Within DFT-PBEsol, MnCuCoAl (F-43m) is found to have a stiffness matrix element C12 of 152.6 GPa, a stiffness matrix element C44 of 131.9 GPa, a largest single-site spin moment (m_max) of 3.029 μ_B, a Poisson's ratio from the Hill-averaged bulk and shear moduli of 0.334, a polycrystalline longitudinal sound velocity of 5.850 km/s and an isotropic aggregate V_S of 2.919 km/s.
Within DFT-PBEsol, cubic Fe2MnPd (Fm-3m, #225) is found to have a stiffness matrix element C12 of 127.8 GPa, a stiffness matrix element C44 of 90.50 GPa, a largest single-site spin moment (m_max) of 2.683 μ_B, a Poisson's ratio from the Hill-averaged bulk and shear moduli of 0.317, a polycrystalline longitudinal sound velocity of 5.092 km/s and an isotropic aggregate V_S of 2.634 km/s.